| formula | method | remark | result |
|---|---|---|---|
| C₂H₆* → C₂H₅* + H* on Mo(321) | harmonic transition-state theory on optB88-vdW//rev-vdW-DF2 | the same calculation in rev-vdW-DF2 missed its lab check on barriers | lg(k_fwd/s⁻¹) at 200 °C 7.0; lg(k_fwd/s⁻¹) at 300 °C 7.8; lg(k_fwd/s⁻¹) at 400 °C 8.4; log10 of the reverse reaction rate per site in s⁻¹ at unit coverages and 300 °C 0.4; log10 of the probability of reaction per surface impingement from the gas at 300 °C -3.6 |
| C₂H₂* → CHC* + H* on Ru(101̄5) | harmonic transition-state theory on optB88-vdW//rev-vdW-DF2 | the same calculation in rev-vdW-DF2 missed its lab check on barriers | lg(k_fwd/s⁻¹) at 200 °C 12.3; lg(k_fwd/s⁻¹) at 300 °C 12.5; lg(k_fwd/s⁻¹) at 400 °C 12.6; log10 of the reverse reaction rate per site in s⁻¹ at unit coverages and 300 °C 6.9; log10 of the probability of reaction per surface impingement from the gas at 300 °C 0.0 |
| O-elimination step cyclo[C(CO)CHCHCHCH]* → cyclo[C(C)CHCHCHCH]* + O* on an Rh(211) slab | harmonic transition-state theory on r2SCAN+rVV10//rev-vdW-DF2 | the same calculation in rev-vdW-DF2 missed its lab check on barriers; the slab's lower magnetic state isn't used | lg(k_fwd/s⁻¹) at 200 °C 4.2; lg(k_fwd/s⁻¹) at 300 °C 5.7; lg(k_fwd/s⁻¹) at 400 °C 6.7; log10 of the reverse reaction rate per site in s⁻¹ at unit coverages and 300 °C 3.7; log10 of the probability of reaction per surface impingement from the gas at 300 °C 0.0 |
| H scission step BHOC(CF₃)(CHC(CF₃)(O))* → BOC(CF₃)(CHC(CF₃)(O))* + H* on the (111) facet of Ir | harmonic transition-state theory on RPBE//rev-vdW-DF2 | the barrier may be too low, as DFT didn't follow the whole path | lg(k_fwd/s⁻¹) at 200 °C 9.9; lg(k_fwd/s⁻¹) at 300 °C 10.4; lg(k_fwd/s⁻¹) at 400 °C 10.7; log10 of the reverse reaction rate per site in s⁻¹ at unit coverages and 300 °C 5.7 |
| SiHI_ads → SiH_ads + I_ads on silicon-terminated tetragonal MoSi₂(112) | harmonic transition-state theory on optB88-vdW//rev-vdW-DF2 | the same calculation in rev-vdW-DF2 missed its lab check on barriers; the surface itself rearranges | lg(k_fwd/s⁻¹) at 200 °C 10.8; lg(k_fwd/s⁻¹) at 300 °C 11.2; lg(k_fwd/s⁻¹) at 400 °C 11.4; log10 of the reverse reaction rate per site in s⁻¹ at unit coverages and 300 °C 8.8 |
| dissociation of Si₂H₆* into SiH₃SiH₂* and H* on the Si-terminated TiSi(210) surface (lattice parameters b < c < a) | harmonic transition-state theory on RPBE//rev-vdW-DF2 | an adsorbate has partly split; the barrier may be far too high, as the path may not begin at the reactant's lowest pose | lg(k_fwd/s⁻¹) at 200 °C 9.4; lg(k_fwd/s⁻¹) at 300 °C 10.2; lg(k_fwd/s⁻¹) at 400 °C 10.8 |